{"formula": "GaAl6BN8", "sg": "P-4m2", "case": "Mg substituting for Al (site 2 of 2), 1 in 12", "xc": "r2SCAN meta-GGA", "unit-cell parameter a [Å]": 6.137, "c lattice constant [Å]": 4.268, "average distance from the dopant site to its 4 nearest neighbors [Å]": 2.032, "relative variation of the volume per atom [%]": 1.326}
{"formula": "CsCl-type AlIr", "case": "Ge substitutional on Ir, 1-in-16 replacement", "xc": "r2SCAN meta-GGA", "unit-cell parameter a [Å]": 3.004, "average distance from the dopant site to its 8 nearest neighbors [Å]": 2.633, "relative variation of the volume per atom [%]": 1.081}
{"formula": "SnGe4", "sg": "Cm", "xc": "HSEsol", "N(E) within ~0.4 eV of E_F [states/eV per atom]": 0.019}
{"formula": "orthorhombic Ti₅Si", "sg": "Cmmm", "case": "(100)-oriented surface, 9.8 Å thick film", "xc": "HSE06 hybrid DFT", "work function Φ [eV]": 3.8}
{"formula": "Ti4Fe2As3", "case": "(010) film, about 11 Å thick ({10-10} on the underlying hexagonal axes), with Nb for the outermost Ti", "xc": "HSE06 hybrid DFT", "net spin moment [μB per atom]": 0.4}
{"formula": "tetragonal MoKCs₂Br₄Cl₂", "sg": "I4/mmm", "xc": "DFT-LDA", "remark": "doubtful", "harmonic average of the effective mass of holes over crystal directions [m0]": 2.696}
{"formula": "tetragonal Ni₂Mo", "sg": "I4/mmm", "case": "(001)-oriented surface, 21.5 Å thick film", "xc": "r²SCAN+rVV10", "remark": "doubtful: it includes the strain energy of another functional's geometry", "surface energy [J/m^2]": 2.7}
{"formula": "rhombohedral Ni₄SrO₈", "sg": "R-3m", "case": "Rh substitutional on Ni (site 1 of 2), 1-in-8 replacement", "xc": "DFT (PBEsol)", "N(E) within ~0.4 eV of E_F [states/eV per atom]": 0.615, "spin polarization around the Fermi energy [%]": 37.30, "M_tot per cell [μB]": 2.829, "largest on-site spin moment [μB]": 1.115}
{"formula": "orthorhombic BiTiHf", "sg": "Pnma", "case": "(010)-oriented surface, 7.6 Å thick film", "xc": "rev-vdW-DF2", "N(E) within ~0.2 eV of E_F [states/eV per atom]": 1.251}
{"formula": "triclinic Au₂SrSiTe₃Se", "sg": "P1", "xc": "SG4", "formation energy per atom [eV/atom]": -0.4}
{"formula": "MoWSeTe₃", "case": "S substitutional on Te (site 1 of 3) in a sheet, 1-in-18 replacement", "xc": "r2SCAN meta-GGA", "remark": "doubtful", "electron affinity (EA) [eV]": 4.0}
{"formula": "monoclinic MoTaS₄", "sg": "Pc", "case": "ultrathin sheet, layer count 1", "xc": "rVV10", "calculated band gap E_g [eV]": 0.0}